Compound & Symmetry & Theory & Calculated band gap [eV] \\
\hline
orthorhombic TlInTe & Cmc2$_1$ & HSE06 & 0.00 \\